## Ba<sub>2</sub>SrZr<sub>3</sub>O<sub>9</sub> (P4/mmm)
rigid-ion Morse (force field) results
bulk modulus: 181 GPa